DFT results

At the HSE06 on r2SCAN geometries level, an O atom (bonded to 1 Ga and 2 Zn; 3.58 Å from the defect) at an O vacancy (charge +2; the missing O was bonded to 2 Ga and 2 Zn; nearest metals Ga at 1.9 Å, Zn at 2.2 Å, Zn at 2.3 Å, Ga at 3.3 Å and Zn at 3.6 Å) in amorphous oxide of Ga and Zn in the atomic ratio 1:1 (remark: such values missed their lab check; a learned potential made the glass; includes a lasting rearrangement of the glass) shows a nuclear quadrupole coupling constant C_Q of ¹⁷O of 4.76 MHz.
At the r2SCAN with semicore states level, a Zn atom (bonded to 4 O at 1.93 to 2.07 Å) in amorphous 2:1:3 indium-gallium-zinc oxide (pristine, quenched model 3) (remark: such values missed their lab check; a learned potential made the glass) shows a zinc-67 quadrupolar coupling C_Q of 13.7 MHz.
At the HSE level, an N atom (bonded to 3 Ga at 1.86 to 1.91 Å; 2.9 Å from the defect's centre; 1.0 Å into the GaN from the interface at the N face (000-1) of GaN) at an N vacancy (charge -1; 3.3 Å into the GaN from the interface at the N face (000-1) of GaN) in a stack of Si3N4/GaN (polar faces) (remark: one small model of the interface) shows an IAO partial charge on N in the ground state of -0.90 e.
At the transition-state theory on RPBE with PBEsol's prefactor level, a single Ta atom adsorbed on Ir(110) (remark: the same calculation in r2SCAN+rVV10 missed its lab check on barriers) shows a k_hop per path along the easiest direction (T = 25 °C) of 0.047 s⁻¹, a k_hop per path along the easiest direction (T = 100 °C) of 25 s⁻¹, a k_hop per path along the easiest direction (T = 250 °C) of 31000 s⁻¹ and a k_hop per path along the easiest direction (T = 400 °C) of 1.6e+06 s⁻¹.
At the r2SCAN+rVV10//rev-vdW-DF2 level, HCOOH* + I* → HCOO* + HI* on Mo(321) (5.4 I/nm² precoverage) (lateral cell area: 1.11 nm²) (remark: the same calculation in rev-vdW-DF2 missed its lab check on clean surfaces' barriers; the layer rearranges into a higher form than its reference, and a lower one may exist; the path's real top is probably higher; only an estimate, as no saddle converged) shows an Ea relative to separately adsorbed reactants of 0.96 eV and a reverse activation energy relative to the separately adsorbed products of 0.36 eV.
At the BEEF-vdW on rescaled rev-vdW-DF2 geometries level, outward diffusion of B at the Si-terminated C49-TiSi2(021) surface (axes a < c < b, 1.2 B atoms/nm², from its most stable site up to 2.37 Å deep to that on the surface) (remark: not checked against measurements; the real surface would probably be partly covered by its own adatoms; metastable, as a structure with a displaced host atom lies lower; the saddle leads to a state with a displaced host atom; not the effective barrier, as the route passes a lower minimum that would trap the atom) shows a transition-state energy relative to the initial state, excluding zero-point energy of 0.21 eV.
According to HSE06 on r2SCAN geometries, an O atom (neighbours Ga at 1.86 Å (which has 3 O), Zn at 1.92 Å (4 O), Ga at 1.94 Å (5 O); 4.65 Å from the defect) at an O vacancy holding one H (charge 0; as H on metal; the missing O was bonded to 3 Ga; nearest metals Ga at 2.2 Å, Ga at 2.3 Å, Ga at 2.4 Å, Ga at 2.7 Å and Zn at 3.0 Å) in amorphous oxide of Ga and Zn in the atomic ratio 2:1 (remark: not checked against measurements; a learned potential made the glass; this form is never the stable one in HSE06) has a contact hyperfine parameter for O-17 of -75.0 MHz, a ¹⁷O hyperfine principal value (smallest in magnitude) of -57.0 MHz, a principal ¹⁷O hyperfine coupling constant of intermediate magnitude of -57.0 MHz and a largest-magnitude principal value of the ¹⁷O hyperfine tensor of -111 MHz.
According to HSE, a Ni dopant on a Si site in zinc-blende carborundum (3C polytype, charge +1, spin 1/2, about C3v symmetry, nucleus: Ni with 4 C at 1.92 to 1.93 Å, part of the defect and with the most spin) (remark: transition-metal guests' couplings missed their lab check; much of the isotropic part may be the PAW potential's error; the orbital term is left out, and may be large) has a smallest-magnitude principal value of the ⁶¹Ni hyperfine tensor of -54.1 MHz, an intermediate-magnitude principal value of the ⁶¹Ni hyperfine tensor of 72.7 MHz, a ⁶¹Ni A-tensor principal value of greatest magnitude of 72.7 MHz and a core-electron contribution to the isotropic hyperfine constant A_iso of nickel-61 of 59.3 MHz.
At the r²SCAN level, a Ga atom (bonded to 4 O; 3.81 Å from the defect) at an O vacancy with one H 2.1 Å away (charge -1; as H on metal; the missing O was bonded to 3 In and 1 Zn; the metals nearest to the vacant site are Zn at 1.7 Å, In at 1.7 Å, In at 2.1 Å, In at 2.6 Å and Zn at 3.6 Å) in amorphous 2:1:2 indium-gallium-zinc oxide (remark: such values missed their lab check; a learned potential made the glass; it may ionize in a larger cell; metals trap two of the electrons, and in HSE06 such forms are almost never as stable as charge +1) shows a nuclear quadrupole coupling constant C_Q of ⁷¹Ga of -15.9 MHz and an asymmetry ηQ of the quadrupole coupling tensor of 0.85.
According to rev-vdW-DF2, an ordered monolayer of the carboxylic acid C7H6O2 (R-COOH → RCOO* + ½ H2, R = phenyl) on bare ZrN(100) surface (3.18 molecules per square nanometre, with 1 in the computational cell) (remark: not checked against measurements) has a grafting energy per molecule from the vapour onto the ungrafted surface (favourable when negative) of -3.16 eV, a ΔE_rxn per unit area (vs uncoated surface + gas, negative if exothermic) of -10.1 eV/nm² and a work function of the bare surface of 2.73 eV.
According to r2SCAN molecular dynamics, the recoil ejection of HfS4 from the surface of reconstruction of clean monoclinic HfO2(001) in which S was then put in place of O at 8.5 per nm² (one trajectory at a recoil energy of 17.59 eV, collective outward-normal kick to HfS4 including bridging ligands, 2 Hf-O and 7 S-Hf surface bonds, Hf 1.38 Å below the highest atom, 1.06 nm² cell, 0 K, departing species defined as the kicked atoms and any ligands hanging on them, excluding any that split off) has a normal-component kinetic energy of the leaving fragment at 16.07 fs of 14.50 eV, a normal-component kinetic energy of the leaving fragment at 35.16 fs of 9.59 eV, a normal-component kinetic energy of the leaving fragment at 57.25 fs of 5.75 eV, a normal-component kinetic energy of the leaving fragment at 86.79 fs of 4.46 eV, a normal-component kinetic energy of the leaving fragment at 119.79 fs of 2.55 eV and a normal-component kinetic energy of the leaving fragment at 140.79 fs of 2.11 eV.
According to r²SCAN, wurtzite ZnO doped with 8.33% Cd on the cation sites ((0001) epitaxial film, +1% biaxial strain, alloy modeled by one Zn44Cd4O48 SQS) (remark: not checked against measurements) has a κ⊥ (static, perpendicular to c, fixed strain) of 9.30 and a low-frequency dielectric constant for E ∥ c, clamped cell of 10.24.
According to ωB97M-V/C-PCM//B3LYP-D4, water-induced Si–Ge bond scission in aqueous Si(GeH3)(OH)2-GeH3 (a molecular model of SiGe) (microsolvated with 1 extra H2O, in neat H2O, adduct-free direct route) (remark: this method missed its lab check) has a G(reactant complex) − G(separated reactants) at 25 °C of 9.8 kJ mol⁻¹, a TS1 Gibbs energy at 25 °C referenced to the separated reactants (silicon–oxygen bond formation, silicon–germanium bond cleavage and hydrogen transfer) of 93.7 kJ mol⁻¹, a Gibbs energy with respect to the infinitely separated reactants of the intermediate with the bond cleaved and a new group attached to the centre at 25 °C of 90.9 kJ mol⁻¹, a relative free energy of the second transition structure (H transfer) at 25 °C, with the sum of the isolated reactants set to zero of 92.6 kJ mol⁻¹ and a ΔGPC relative to isolated reactants (T = 25 °C) of -76.3 kJ mol⁻¹.
At the r2SCAN with HSE06 band edges level, interstitial As in Zn2SnO4 (P4122) (remark: a lower state may be missing; an unsure finite-size correction; the host's gap may be too narrow) shows a (+3/+1) charge transition level above the VBM of 2.77 eV and a (+3/+1) charge transition level below the CBM of 0.50 eV.
According to r2SCAN on r2SCAN+rVV10 geometries, an N atom (bonded to 2 C and Si) of intact adsorbed SiH2(NEt2)2 on dried amorphous SiO2, with strained, exposed Si and 1.4 free OH per nm² (coverage 0.69 per nm²) (remark: one small patch, and a learned potential made the glass; the surface is metastable, as it has a lower form; at best metastable, as a reacted form is lower) has a ground-state q_Bader(N) of -1.56 e, a QTAIM charge of N in the presence of the core hole, including the hole's charge of -1.35 e and a core-hole-induced increase in the adsorbate's Bader electron count (overestimates CT) of 0.08.
According to GGA-PBEsol, the band of the Ru-C stretch of C bonded to O, Ru and two W (the lower in wavenumber of 2 such; one mode per cell) at the reacting site after the step Ru(dmbd)(CO)3 → Ru(dmbd)(CO)2* + CO* (dmbd = 2,3-dimethylbutadiene) on W(110) with no preadsorbed species (A_cell = 1.1 nm²) (remark: such values missed their lab check in r2SCAN+rVV10; the product may have lower forms) has a harmonic normal-mode frequency of 455 cm^-1.